Compound  Space group  System  Functional  Remark  Result
orthorhombic K2NaInAs2  Ibam, #72  -  r2SCAN with spin–orbit coupling  The undoped crystal's own electrons and holes change the coefficient by 10 μV/K or more up to 10¹⁸ per cm³ at 900 K, and the second set's often at heavier doping and lower temperature too. Those values hang on the gap, and on giving electrons and holes the same relaxation time. r2SCAN usually makes a gap too narrow. HSE06 gives these bands a gap of 1.37 eV  intrinsic a-axis conductivity normalised by the relaxation time τ at 900 K 0.0054 ×10¹⁸ per Ω m s; undoped conductivity σ along lattice vector b divided by scattering time τ at 900 K 0.0046 ×10¹⁸ per Ω m s; undoped electrical conductivity over relaxation time along the c axis at 900 K 0.0057 ×10¹⁸ per Ω m s
Ba3B6O11(OH)2  Pc  -  DFT (r2SCAN)  signs depend on the cell's orientation  r31^el -0.19 pm/V; r53^el -0.19 pm/V; r33^el -0.21 pm/V; r42^el 0.04 pm/V; r21^el 0.10 pm/V; r11^el 0.29 pm/V
trigonal YGaIrO6  P-31c, #163  at 600 K  DFT (r2SCAN)  -  force from third-order IFCs as % of that from second-order IFCs at classical thermal displacements 21; percentage share of four-phonon interactions in the scattering of heat-conducting phonons 6; coherence contribution to lattice thermal conductivity in percent 13
MnHfO3  R-3  -  r2SCAN+U  -  average vibrational frequency of the manganese atoms 180 cm⁻¹; average vibrational frequency of the hafnium atoms 162 cm⁻¹; average vibrational frequency of the oxygen atoms 427 cm⁻¹
Ga(NH3)F3  Aem2  holes  r2SCAN with spin–orbit coupling  The holes are so heavy that they may hop rather than move in bands, which the calculation assumes  300 K Seebeck coefficient when doped to 1e+18 carriers per cubic centimeter 824 μV K⁻¹; 300 K Seebeck coefficient when doped to 1e+19 carriers per cubic centimeter 626 μV K⁻¹; 300 K Seebeck coefficient when doped to 1e+20 carriers per cubic centimeter 428 μV K⁻¹; 300 K Seebeck coefficient when doped to 1e+21 carriers per cubic centimeter 233 μV K⁻¹
SrCaMnTe3  Cmcm  -  r2SCAN+rVV10  without LO-TO splitting  highest-frequency Γ mode without LO–TO splitting 218 cm⁻¹
LaVO4  P4/nbm  -  DFT (r2SCAN)  -  highest lattice vibrational frequency 931 cm⁻¹; highest longitudinal-optic mode frequency at the Brillouin zone centre 926 cm⁻¹; average phonon frequency ⟨ω⟩ 365 cm⁻¹; first-moment Debye temperature 701 K; largest phonon DOS gap 225 cm⁻¹; zero-point energy 67.9 meV atom⁻¹
orthorhombic LiGaSiO4  Pna21, #33  -  DFT (r2SCAN)  -  powder d_eff 0.21 pm/V; max. d_SHG (all polarizations parallel) 0.27 pm/V; Miller's ratio 0.048 pm/V
monoclinic Bi2W3O10(TeO3)2  C2/c, #15  at 600 K  DFT (r2SCAN)  -  wavenumber below which vibrational modes carry 50% of the heat current 48 cm⁻¹; wavenumber below which vibrational modes carry 90% of the heat current 462 cm⁻¹
orthorhombic BiSbS3  Pnma, #62  -  r2SCAN+rVV10  -  highest lattice vibrational frequency 314 cm⁻¹; highest longitudinal-optic mode frequency at the Brillouin zone centre 314 cm⁻¹; average phonon frequency ⟨ω⟩ 157 cm⁻¹; first-moment Debye temperature 302 K; largest phonon DOS gap 0 cm⁻¹; zero-point energy 29.2 meV atom⁻¹
monoclinic Bi2GaO5  C2/c, #15  -  DFT (r2SCAN)  has imaginary modes; may be too low, without LO-TO splitting  highest lattice vibrational frequency 718 cm⁻¹
Fe2O3  Pna21  at 300 K  r2SCAN+U  -  a-axis lattice thermal conductivity of a single 100 nm grain 3.8 W/mK; phonon thermal conductivity in the b direction inside one 100 nm grain 2.8 W/mK; κL along c in a single 100 nm grain 2.5 W/mK